Calculated properties

MS1 gives NaCuTiF6 [P312] (remark: doubtful) a hole effective mass mh* harmonically averaged over directions of 5.027 m_0.
r2SCAN+D3(BJ) gives ordered Ba0.5Sr0.5As2F8 [C2/m, No. 12] a hole effective mass mh* harmonically averaged over directions of 4.668 m_0.
TM predicts that Sc3BiS6 [P21/m, No. 11] has a hole effective mass mh* harmonically averaged over directions of 0.728 m_0.
MS-PBEl predicts that Na2CdSTe [P3m1] has a hole effective mass mh* harmonically averaged over directions of 0.332 m_0.